Computed values

At the GGA-PBE level, InLi (Pm-3m) shows a density of states within about 0.2 eV of the Fermi level of 0.312 states/eV per atom, a Drude plasma energy (mean over directions) of 7.956 eV and a resistivity times mean free path, ρλ (mean over directions) of 9.790 10⁻¹⁶ Ω m².

According to GGA-PBEsol, TiCoCuAl (P4mm) has a density of states within about 0.2 eV of the Fermi level of 0.688 states/eV per atom, a mean Fermi velocity of 2.944 10⁵ m/s, a shear modulus (Hill average) of 71.56 GPa, a Young's modulus (Hill average) of 187.0 GPa, an elastic constant C11 of 228.3 GPa and an elastic constant C12 of 115.7 GPa.